1. Co2NF (space group P-4m2): PBEsol bulk modulus 163 GPa
2. PtMg2 (space group Fm-3m): PBE bulk modulus 69 GPa
3. InAlO3 (space group R3m): AM05 bulk modulus 185 GPa
4. trigonal Nb3Mo3C2N4 (space group P-3m1, No. 164): PET-MAD-S 1.6 (machine-learned potential) bulk modulus 279 GPa
5. trigonal Cd4S3Te (space group P3m1, No. 156): PBEsol bulk modulus 54 GPa
6. monoclinic InGaAl4N6 (space group Cm, No. 8): PET-MAD-S 1.6 (machine-learned potential) bulk modulus 189 GPa
7. tetragonal Mg8SnSiGe2 (space group I4/mmm, No. 139): LDA bulk modulus 54 GPa
8. hexagonal GaBNSb (space group P-6m2, No. 187), on the lattice of AlBNSb: PBE+D3(BJ) bulk modulus 83 GPa